| Formula | Space group | Case | Method | Remark | Result |
|---|---|---|---|---|---|
| wurtzite AlN | P63mc | Cl on N's site, charge +1, spin 1/2, about Cs symmetry, nucleus: Al with 4 N at 1.86 to 1.90 Å, 4.91 Å from the atom with the most spin, mean of 2 alike | PBEsol on HSE06 geometries | the isotropic part lacks core polarization | isotropic hyperfine parameter a for ²⁷Al 42.7 MHz; axial hyperfine coupling constant b of ²⁷Al with A∥ = a + 2b 1.24 MHz |
| reaction Ni(iPr-amd)* + H* → Ni* + HiPr-amd* on Si-terminated NiSi2(111) | - | HiPr-amd: N,N'-diisopropylacetamidine, iPr-amd: N,N'-diisopropylacetamidinate | RPBE//rev-vdW-DF2 | this method puts whole depositions too far uphill | reaction energy with each species adsorbed separately 0.58 eV |
| ordered Hf0.5Zr0.5O2 | Pc | C dopant on an O site, ordered alloy, ground-state structure in each charge state | r²SCAN | not checked against measurements | relaxation volume for q = +3, EF at the VBM 7.3 Å^3; relaxation volume in charge state +3 with the Fermi level at the conduction band minimum 13.6 Å^3 |
| gaseous MoHF2⁺ | - | triplet, cation of: difluorohydridomolybdenum | ωB97X-D3(BJ) | - | zero-point energy EZP 0.286 eV |
| wz-Al0.83Sc0.17N with a cation-site Gd concentration of 2.08% | - | stress-free, Al39Sc8GdN48 SQS supercell, one configuration | r2SCAN+rVV10 | - | effective CN of Al 4.0; average length of bonds to Al 1.902 Å; effective CN of Gd 4.0; average length of bonds to Gd 2.196 Å; effective CN of Sc 4.0; average length of bonds to Sc 2.063 Å |
| non-crystalline Ta2O5 | - | one Ar atom, most favorable site in one cell, center to nearest glass atom 2.35 Å before insertion, shortest contact after insertion 2.63 Å for Ar–O, no thermal motion | r2SCAN+rVV10 | a learned potential made the glass | net atomic charge on Ar (Bader) 0.00 e; maximum host-atom displacement 0.30 Å; E_strain (glass) 0.24 eV |
| interstitial boron at the Σ3 (112)[1-10] symmetric tilt GB in RuAl (CsCl structure type) | - | Γ = 1/0.87 atoms/nm² | r²SCAN | not checked against measurements; the host has moments that may be an artifact | effect of solute on work of separation, per solute atom, Rice-Wang (positive = cohesion-enhancing, negative = embrittling), ground-state solute site on either fracture surface -0.42 eV; change in work of separation per unit area (solute at its most stable site on either fracture surface) -0.08 J/m2; energy to transfer the solute from an interstitial site in bulk RuAl to its most stable site on either fracture surface -1.77 eV |
| H-passivated Si(100)-2×1 with each dimer atom bonded to one H | - | reaction Si-H* + Si3H8 → Si-SiH3* + SiH3(SiH3), surface cell area 1.18 nm² | r2SCAN+rVV10 | this method missed its lab check on barriers | activation barrier relative to the adsorbed state 2.16 eV; apparent activation energy relative to the separated reactants 1.73 eV |
| Ru (ruthenium) | P63/mmc | freestanding nanowire (growth direction [2-1-10], diameter 1.51 nm), 36 atoms/cell, 300 K, I ∥ wire axis | PBEsol on rescaled r2SCAN geometries | not checked against measurements; functionals differ widely on its moments; its moments gain little, and may vanish with more k-points; the k-mesh may miscount a channel | ballistic conductance Gb with EF shifted by -0.2 eV 33.9 G₀; ballistic conductance Gb with EF shifted by -0.1 eV 35.3 G₀; ballistic conductance Gb with EF shifted by +0.1 eV 30.5 G₀; ballistic conductance Gb with EF shifted by +0.2 eV 27.8 G₀ |
| monoclinic hafnium oxide | P21/c | Ni in an interstitial position, charge -1, spin 1/2, about C1 symmetry, nucleus: Hf with 7 O at 2.06 to 2.32 Å and 1 Ni at 2.56 Å, 2.56 Å from the atom with the most spin | HSE06 | hardly checked against measurements for such a metal; this charge is never the stable one; the orbital term is left out, and may be large; the isotropic part lacks core polarization | ¹⁷⁷Hf HFC principal value Aii (lowest in magnitude) 10.2 MHz; ¹⁷⁷Hf A-tensor eigenvalue of intermediate magnitude 13.5 MHz; hafnium-177 hyperfine interaction tensor eigenvalue farthest from zero 23.0 MHz |
| magnesium aluminate spinel | Fd-3m | Mo dopant on a Mg site | DD-RSH-CAM | less sure for a partly filled d or f shell; the host's gap may be too wide | (4+/3+) level relative to the valence band maximum 2.27 eV; (4+/3+) level's depth below the conduction band minimum 6.97 eV; (3+/2+) level relative to the valence band maximum 2.63 eV; (3+/2+) level's depth below the conduction band minimum 6.60 eV; (2+/+) level relative to the valence band maximum 5.16 eV; (2+/+) level's depth below the conduction band minimum 4.07 eV |
| β-Si3N4 | P63/m | Cr on Si's site, charge +1, spin 1/2, about Cs symmetry, nucleus: Cr with 4 N at 1.77 to 1.79 Å, part of the defect and with the most spin | HSE06 | transition-metal guests' couplings missed their lab check; the orbital term is left out, and may be large | A_iso(⁵³Cr) 18.9 MHz; anisotropic hyperfine constant b of ⁵³Cr (A∥ = a + 2b) -21.8 MHz |